Calculated properties

Calculations on Mo in place of one N atom 4.3 Å below the TiN(100) surface (Mo relaxes off the site) with r2SCAN+rVV10 on rescaled rev-vdW-DF2 geometries (remark: the same calculation in rev-vdW-DF2 missed its lab check on pure metals) yield a substitution energy (Mo taken from solid Mo, N returned to gaseous NH3 minus 3/2 H2) of 10.41 eV.